First-principles data

When Sc5In3 (P4/mmm) is calculated with DFT-LDA, the computed VBM–CBM gap is 0.00 eV. When Au<sub>3</sub>PTe<sub>2</sub>S<sub>2</sub> (#7) is calculated with MS-B86bl, the computed VBM–CBM gap is 0.44 eV.